First-principles data

crystal, system, method, remark, "core-level C 1s binding-energy shift (relative to C bonded to H and 2 C in gaseous SiPh(OMe)3, a mean over 2 such atoms) [eV]"
amorphous SiO2 surface at a coverage of 4.1 OH per nm², "C atom (in C7H8OSi; bonded to H and 2 C; one of 5 alike) of the adsorbed product of the step O-H* + O-SiPh(OMe)2* → (O)2SiPh(OMe)* + MeOH (earlier: SiPh(OMe)3 binds at O-H and loses OMe as MeOH), coverage 0.69 per nm²", PBEsol ΔSCF on r²SCAN+rVV10 geometries, "not checked against measurements; one small patch, and a learned potential made the glass; the surface is metastable, as it has a lower form; the product may have lower forms", 0.16